V12Sn3Si (Pmmm) by r²SCAN => crystallographic density Dx 7.04 g cm⁻³, E_compound − E_competing phases 34 meV/atom, atomisation energy per atom 4.61 eV atom⁻¹, N(EF) 0.87 per eV per atom
YCu2Ge2 (I4/mmm) by r²SCAN => crystallographic density Dx 7.19 g cm⁻³, E_compound − E_competing phases -46 meV/atom, atomisation energy per atom 4.49 eV atom⁻¹, N(EF) 0.22 per eV per atom
Ti2Si3 (Fmmm, No. 69) by GGA-PBEsol => crystallographic density Dx 4.15 g cm⁻³, E_compound − E_competing phases 98 meV/atom, N(EF) 0.22 per eV per atom
CaCuIn2 (Cmcm, No. 63) by GGA-PBEsol => crystallographic density Dx 6.43 g cm⁻³, E_compound − E_competing phases 17 meV/atom, N(EF) 0.31 per eV per atom
Y3Sc2Ge3 (P63/mcm) by r²SCAN => crystallographic density Dx 5.19 g cm⁻³, E_compound − E_competing phases 2 meV/atom, atomisation energy per atom 4.93 eV atom⁻¹, N(EF) 0.48 per eV per atom
CuAlSiSe4 (I-4) by r2SCAN+rVV10 => crystallographic density Dx 4.52 g cm⁻³, E_compound − E_competing phases 1 meV/atom, atomisation energy per atom 3.99 eV atom⁻¹; vs experiment: CuAlSiSe4 (tetragonal): density = 4.23 g/cm³
Li2Cr2O7 (C2/c, No. 15) by r²SCAN => crystallographic density Dx 2.68 g cm⁻³, E_compound − E_competing phases -7 meV/atom, atomisation energy per atom 4.71 eV atom⁻¹
NiPt2Te2 (C2/c, No. 15) by r2SCAN+rVV10 => crystallographic density Dx 12.77 g cm⁻³, atomisation energy per atom 4.60 eV atom⁻¹, N(EF) 0.424 per eV per atom
ZrTi4N (C2/c, No. 15) by r²SCAN => crystallographic density Dx 5.14 g cm⁻³, E_compound − E_competing phases 54 meV/atom, atomisation energy per atom 5.55 eV atom⁻¹, N(EF) 0.60 per eV per atom
ZrSiS (P4/nmm, No. 129) by GGA-PBEsol => crystallographic density Dx 5.06 g cm⁻³, E_compound − E_competing phases -125 meV/atom, N(EF) 0.15 per eV per atom; vs experiment: density = 4.96 g/cm³ (tetragonal, calculated from X-ray cell)
InSiSe3 (P-31m) by r2SCAN+rVV10 => crystallographic density Dx 5.05 g cm⁻³, E_compound − E_competing phases -52 meV/atom, atomisation energy per atom 3.73 eV atom⁻¹
LiAg7Cr8Zr8S32 (Fmm2) by r²SCAN => crystallographic density Dx 4.25 g cm⁻³, E_compound − E_competing phases 7 meV/atom, atomisation energy per atom 4.61 eV atom⁻¹
YbSn (P4/mmm, No. 123) by r²SCAN => crystallographic density Dx 9.18 g cm⁻³, E_compound − E_competing phases 13 meV/atom, atomisation energy per atom 3.37 eV atom⁻¹, N(EF) 0.61 per eV per atom
W3Mo (Fm-3m, No. 225) by r2SCAN+rVV10 => crystallographic density Dx 17.09 g cm⁻³, E_compound − E_competing phases 3 meV/atom, atomisation energy per atom 7.80 eV atom⁻¹, N(EF) 0.45 per eV per atom
NaAcAu2 (Fm-3m) by r²SCAN => crystallographic density Dx 10.30 g cm⁻³, E_compound − E_competing phases 37 meV/atom, atomisation energy per atom 3.51 eV atom⁻¹, N(EF) 0.58 per eV per atom
RbCd4As3 (R-3m) by r²SCAN => crystallographic density Dx 5.77 g cm⁻³, E_compound − E_competing phases -12 meV/atom, atomisation energy per atom 2.06 eV atom⁻¹, N(EF) 0.01 per eV per atom